Calculated properties

Q: What does transition-state theory on HSE06-D3(BJ)//r2SCAN+rVV10 with a ωB97M-V cluster correction give for the reaction O-AlMeCl* + H2O2 → O-AlCl(OOH)* + CH4 (co-reactant's ligand exchange; following O-H* + AlMe2Cl → O-AlMeCl* + CH4; the grafted Al is bonded to one O and one OH of the surface) on α-cristobalite SiO2(101) with 4.9 single silanols per nm² (1.63 nm² cell) (remark: r2SCAN+rVV10 missed its lab check on barriers)?
A: The log10 of the rate constant of crossing the barrier in s⁻¹ (from the adsorbed state, 300 °C) is 2.5 and the log10 of the rate constant of crossing the barrier in s⁻¹ (from the adsorbed state, 400 °C) is 3.9.